Compound & Symmetry & Case & Method & Remark & Result \\
\hline
Cr3FeCo4 & I4/mmm & +3% biaxial strain in the (001) plane, other dimensions held & r2SCAN & doubtful & density of states within about 0.4 eV of the Fermi energy 0.945 states/eV per atom; maximum site-projected spin moment 2.965 μB \\
AlIrCo & F4̄3m & spins 120° spiral & PBEsol & - & density of states within about 0.4 eV of the Fermi energy 1.132 states/eV per atom; maximum site-projected spin moment 1.636 μB; relative energy vs. the run started with all spins parallel 148.5 meV per Co atom \\
ZrCu₂Te₃ & P2₁/m & - & LDA & - & density of states within about 0.4 eV of the Fermi energy 0.176 states/eV per atom \\
NiMn & P4/mmm & on the lattice of MnPd & PBEsol & - & density of states within about 0.4 eV of the Fermi energy 0.966 states/eV per atom; maximum site-projected spin moment 3.607 μB \\